hybrid DFT (HSE06) run on Mg3Nb6O11 (magnesium niobium oxide) [P-3m1] finished: magnetic moment = 0.00 μ_B/atom
DFT (r2SCAN) run on Sc2NH [P3m1] finished: ΔHf = -1.32 eV per atom
hybrid DFT (HSE06) run on Ga5As3Te3 [Cm] finished: theoretical smallest valence-to-conduction band separation at the same k-point = 0.86 eV
DFT (r2SCAN) run on chalcopyrite AgGaSe2 finished: magnetic moment = 0.00 μ_B/atom
DFT (r2SCAN) run on Zr-Mn compound Zr6Mn7 [C2/m] finished: volume = 18.0 Å³/atom
rev-vdW-DF2 run on MoTeSe [Pnma] finished: volume = 23.3 Å³/atom
hybrid DFT (HSE06) run on Mg2ZnO3 [Immm] finished: ΔHf = -2.34 eV per atom
the study of a defect (r2SCAN, along one configuration coordinate) run on Zn2WO4 (zinc tungsten oxide) [C2/c], arsenic incorporated on the oxygen sublattice (AsO) finished: defect luminescence FWHM at room temperature = 0.51 eV, defect electron-phonon coupling strength (Huang-Rhys S) = 44.1
r2SCAN0 run on SrMnZr7O16 (strontium manganese zirconium oxide) [P1] finished: theoretical smallest valence-to-conduction band separation at the same k-point = 6.21 eV, crystallographic density Dx = 5.58 g/cm3, energy relative to the most stable decomposition products = 40 meV atom⁻¹
r2SCAN+rVV10 run on Ca3SnSe4 [P4/mmm] finished: crystallographic density Dx = 4.40 g/cm3, energy relative to the most stable decomposition products = 22 meV atom⁻¹, cohesion energy = 4.47 eV per atom
r2SCAN+rVV10 run on AgHg2InS4 [Cm] finished: crystallographic density Dx = 6.27 g/cm3, energy relative to the most stable decomposition products = 42 meV atom⁻¹, cohesion energy = 2.81 eV per atom, total DOS at the Fermi energy = 0.00 per eV per atom
DFT (r2SCAN) run on Y5Ru2O12 (yttrium ruthenium oxide) [C2/m] finished: elongation of the equilibrium crystal shape = 1.17, equilibrium crystal shape (ECS) flatness = 1.14, percentage area of the main crystallographic form in the equilibrium habit = 50 %, weighted surface energy of the Wulff shape = 1.249 J/m², energy of formation of a 5 nm nanocrystal = -2.873 eV per atom, sphericity of the Wulff shape = 0.88
DFT (r2SCAN) run on TlLaTe4 (thallium lanthanum telluride) [P4/nbm], (001) face finished: VBM depth below vacuum = 3.91 eV
DFT (r2SCAN) run on Ti-Mn-Ir compound TiMnIr2 [Fm-3m] finished: volume = 14.5 Å³/atom
r2SCAN+rVV10 run on BiSbTe3 [R3m] finished: ΔHf = -0.20 eV per atom
DFT (r2SCAN) run on Na6ZnO4 (sodium zinc oxide) [P6_3mc] finished: G = 30 GPa, Young modulus = 79 GPa
DFT (r2SCAN) run on YNiSi (yttrium nickel silicide) [Pnma], (101) face finished: molecular H2 adsorption energy (DFT, r2SCAN) = -0.18 eV
r2SCAN+rVV10 run on La6ZnSb15 (lanthanum zinc antimonide) [Imm2] finished: magnetic moment = 0.00 μ_B/atom
r2SCAN+rVV10 run on galena (PbS), (100) face finished: electron affinity (semilocal DFT) = 3.69 eV, ionization potential (semilocal DFT) = 4.27 eV [measured: PbS (Fm-3m): electron affinity 4.6 eV (300 K), ionisation energy 5 eV (photoemission threshold)]
DFT (r2SCAN) run on Ti-Zn-Al compound Ti2Zn2Al [I4/mmm] finished: maximum local moment m_max = 0.54 μ_B, magnetization = 0.00 T, abs((N_↑ − N_↓)/(N_↑ + N_↓)) at EF = 0.00 %, energetic preference for ferromagnetism over the lowest-lying alternative ordering = -6 meV per magnetic atom
DFT (r2SCAN) run on La-Ni-Rh compound LaNi2Rh3 [P6/mmm] finished: magnetic moment = 0.00 μ_B/atom
DFT (r2SCAN) run on ScCu4Sn [F-43m] finished: crystallographic density Dx = 7.97 g/cm3, energy relative to the most stable decomposition products = 97 meV atom⁻¹, cohesion energy = 4.01 eV per atom, total DOS at the Fermi energy = 0.64 per eV per atom
DFT (r2SCAN) run on Th-Pb compound Th5Pb3 [P6_3/mcm], (10-10) face finished: specific surface energy = 1.14 J/m²
DFT (r2SCAN) run on Gd-Al compound GdAl4 [Imma] finished: ΔHf = -0.35 eV per atom